First-principles data

* ZnCd3S2Te2 (space group P3m1): Stillinger-Weber (force field) (remark: without LO-TO splitting) highest zone-center phonon frequency 409 cm⁻¹
* Ga5FeRu4 (space group P4/mmm): PBEsol (remark: without LO-TO splitting) highest zone-center phonon frequency 236 cm⁻¹
* InCu2LaO4 (space group P-3m1): MACE-MPA-0 (machine-learned potential) (remark: without LO-TO splitting) highest zone-center phonon frequency 676 cm⁻¹
* Al3InN2P2 (space group P3m1): PET-MAD-S 1.6 (machine-learned potential) (remark: without LO-TO splitting) highest zone-center phonon frequency 688 cm⁻¹